When NaAgSe in P4/nmm ((001) in-plane biaxial strain of +0.75%) is calculated with MACE-MPA-0 (machine-learned potential) (remark: without LO-TO splitting), the ω_max(Γ) is 162 cm-1.